Computed values

According to ωB97X-D3(BJ), the transition state of the gas-phase ligand exchange NbCp(CO)4 + Al(CH3)3 → Nb(CH3)(CO)4 + Al(CH3)2Cp (singlet PES) has a r(Nb–C) for the bond being broken of 3.39 Å, a Mayer bond index of the breaking Nb···C bond of 0.07, a r(Al–C) for the bond being broken of 2.16 Å, a Mayer bond index of the breaking Al···C bond of 0.59, a r_Nb–C (forming bond) of 2.40 Å and a Mayer bond order between the bond-forming Nb and C atoms of 0.53.